(110)-oriented TiCrN2 surface (P4/mmm), film 4.2 angstroms in thickness by DFT-PBEsol -> DOS near E_F (about ±0.2 eV) 0.518 states/eV per atom, spin polarization P close to the Fermi level 18.48 %, highest spin magnetic moment among all atomic sites 1.638 μB
BiSb5Se3Te6 (P1), substitutional Cd on the Sb site (CdSb) (site 5 of 5), 1 in every 10 substituted by optB86b-vdW (remark: doubtful: it includes the strain energy of another functional's geometry) -> substitutional energy 0.05 eV
(110)-oriented zinc-blende cadmium oxide surface, film 5.4 angstroms in thickness by DFT-PBEsol -> average nearest-neighbor distance 2.109 Å, z_max − z_min of the slab's atomic positions 3.609 Å, shortest interatomic distance 2.073 Å
(111)-oriented CaF2-type cobalt disilicide surface, film 6.1 angstroms in thickness by vdW-DF-cx -> workfunction 5.27 eV [measured: CoSi2 (Fm-3m): work function 4.4 eV (approximate mid-value of reported values)]
HfVO4 (P21) by DFT (LDA) -> magnetic moment 0.17 μB per atom
NbPb2 (P6222) by DFT-r2SCAN -> DOS near E_F (about ±0.4 eV) 0.545 states/eV per atom
(010)-oriented NbMn surface (Cmmm), film 13.4 angstroms in thickness by DFT (LDA) (remark: doubtful) -> workfunction 4.71 eV
sodium yttrium fluoride, thin (11-20)-oriented layer, ~8 Å thick ({110} of the parent cubic lattice) by HSEsol -> theoretical band gap E_g 7.95 eV
HfVTe4 (P2/m), ultrathin sheet, 1 monolayer by LDA (VWN) -> magnetic moment 0.22 μB per atom
SrBi3, thin (111)-oriented layer, around 12 Å in thickness by PW91 (remark: doubtful) -> DOS near E_F (about ±0.2 eV) 0.673 states/eV per atom
WRh3 (P63/mmc) by DFT-PBEsol (remark: doubtful: it includes the strain energy of another functional's geometry) -> ΔE_f -0.29 eV per atom
C49 titanium disilicide by PW91 -> DOS near E_F (about ±0.2 eV) 0.273 states/eV per atom
In4AlPAs4 (Cm) by DFT-PBE -> cell parameter a 7.386 Å, b 4.297 Å, cell parameter along the c axis 17.66 Å, ρ 4.886 g/cc, average nearest-neighbor distance 2.588 Å, mean Al–neighbor distance (4 nearest neighbors) 2.550 Å
Ba2HF3 (R3m) by DFT-PBEsol -> compression modulus 53 GPa
lutetium niobate (P2/c) by MACE-MPA-0 (machine-learned potential) -> volume 12.1 A^3/atom
MgIn2S4 (I41/amd), Na substituting for Mg, 1 in 4 by DFT-PBE (remark: doubtful: it includes the strain energy of another functional's geometry) -> substitutional energy 2.04 eV